DFT results

Formula & Symmetry & System & Method & Remark & Electron band mass [mₑ] \\
\hline
Ca$_{2}$AsI & No. 156 & - & r2SCAN+SOC & - & 0.76 \\
InI3 & - & sheet & DFT (r2SCAN) & - & 1.31 \\
GeNH$_{6}$F & No. 160 & - & HSE06+D3 & - & 0.59 \\
InGa$_{4}$P$_{4}$Sb & No. 8 & - & DFT (r2SCAN) & doubtful & 0.25 \\
MgLa$_{2}$ZrO$_{6}$ & No. 148 & biaxial ε$_{∥}$ = +1.5%, (0001) plane & GAM & doubtful & 9.01 \\
In$_{4}$Al$_{2}$P$_{5}$As & No. 156 & - & DFT (PBEsol) & - & 0.08 \\
Al3N2P & Cmc21 & on the lattice of Ga3N2P & DFT (PBEsol) & doubtful & 0.40 \\
C$_{4}$H$_{10}$N$_{2}$O$_{4}$ & No. 56 & - & r2SCAN+D3(BJ)-ATM & - & 2.95 \\
C14H14Br2N2OZn & P-1 & - & r2SCAN+D3(BJ)-ATM & doubtful & 6.22 \\
MgAgAlSe$_{3}$ & No. 8 & -1% uniaxial strain parallel to [010] & DFT (PBEsol) & - & 0.14 \\
AlBiO$_{3}$ & No. 12 & - & DFT (PBEsol) & - & 0.75 \\
Tl3WO3F3 & R3 & at 4 GPa & BEEF-vdW & - & 0.74 \\
Cu2CdSiS2Te2 & C2 & - & MS-PBEl & - & 0.14 \\
C$_{9}$H$_{5}$N & No. 2 & under 2 GPa pressure & SCC-DFTB+LJ (tight binding) & doubtful & 9.14 \\
NaSrHgBi & No. 216 & - & DFT (PBEsol) & - & 0.17 \\
orthorhombic yttrium orthoaluminate & - & +1% (001) biaxial strain, out-of-plane dimension fixed & DFT (r2SCAN) & - & 1.75 \\
Rb$_{2}$ZnGeSe$_{4}$ & No. 125 & - & DFT (PBEsol) & - & 0.54 \\
Ba4Ta2O9 & P63/m & - & optPBE-vdW & doubtful & 1.06 \\
C10H10F6IN2P & C2/m & - & r2SCAN+D4 & - & 2.48 \\
C10H8Cl2F2N2Pt & P-1 & at 1 GPa & DFT (LDA) & - & 1.97 \\
ZnSnS3 & R-3 & - & DFT (r2SCAN) & - & 0.19 \\
C$_{6}$H$_{4}$N$_{2}$O & No. 14 & under 2 GPa pressure & r2SCAN+D4 & - & 3.35 \\
K2MgC2O6 & R-3m & - & rSCAN & - & 1.12 \\
Na$_{3}$CrH$_{6}$ & No. 12 & - & DFT (PBEsol) & - & 0.87 \\